Computed values

According to PBE+D3(BJ), Hf2Sn2Se3S5 (Cm) has an enthalpy of mixing ΔH_mix from the Cm end members Sn4Se3S5 and Hf4Se3S5 of 46.02 meV per atom.